Computed values

Compound; Space group; System; Method; Remark; Result
Lu4Se3S; Pm-3m; -; PBE; -; "density 9.269 g/cm³; mean distance to the nearest neighbour 2.789 Å; lattice constant a 5.578 Å; mean distance from S to its 6 nearest neighbours 2.789 Å; mean distance from Se to its 6 nearest neighbours 2.789 Å"
Sn3SSe5; Cm, monoclinic; sheet, 1 layer; PBE+D3(BJ); -; hole mass (harmonic mean over directions) 0.410 m_e
chalcopyrite CuGaS2; I-42d; (110) surface, 5.7 Å film; PBE; -; "mean distance to the nearest neighbour 2.266 Å; distance between the film's outermost nuclei 4.358 Å; shortest distance between two atoms 2.227 Å"
PtNi2Cu2Al5; P3m1, trigonal; neutral Va_{Al} (next to 6 Al, 1 Cu and 4 Ni), 30-atom cell; PBE; -; density of states within about 0.4 eV of the Fermi level 0.393 states/eV per atom
ordered Ge0.25Si0.75O2; P2/m, monoclinic; -; PBEsol; -; formation energy -2.51 eV per atom
WMoSe2Te2; P3m1; Sb substituting for Te (next to 3 Mo), 1 in 8; PBE+D3(BJ); -; "calculated widest gap near the Fermi level 0.368 eV; calculated gap between filled and empty levels 0.000 eV"
NiCu3; R-3m; (11-20) surface, 6.2 Å film; PBEsol; doubtful: the cells may be in different spin or electronic states, so their differences needn't come from the stated change; density of states within about 0.2 eV of the Fermi level 0.645 states/eV per atom
orthorhombic AgF2; -; sheet, 2 layers; PBE+rVV10L; -; work function 6.96 eV
LaNi2P2; I4/mmm, tetragonal; (100) surface, 7.9 Å film; SevenNet-l3i5 (machine-learned potential); -; surface energy 0.89 J/m²
ordered Hf0.5Ti0.5Si; -; (100) film, about 7 Å thick (on the ordered crystal's own axes); PBEsol; -; density of states within about 0.2 eV of the Fermi level 0.598 states/eV per atom
TaVMo8Ge3Si3; C2, monoclinic; -; PET-OMat-S (machine-learned potential); -; bulk modulus 215 GPa
RhMnS4; P21/c, monoclinic; (010) surface, 11.0 Å film; PET-OMat-S (machine-learned potential); -; surface energy 0.79 J/m²